formula; symmetry; functional; remark; energy of mixing ΔE_mix (reference states: HfSnS4 and HfSnSe4, both in space group P3m1) [meV atom⁻¹]
Hf2Sn2Se3S5; Cm; PBEsol0; doubtful: it includes the strain energy of another functional's geometry; -5.078